Simulation summary

GGA-PBEsol predicts that the (110) face of Sn4MnTe5 (I4) (13.8 Å film) (remark: not the ground state) has an ionization energy of 4.12 eV.
DFT-LDA gives BiNa2Cs (Fm-3m) a volume of 31.8 Å³/atom.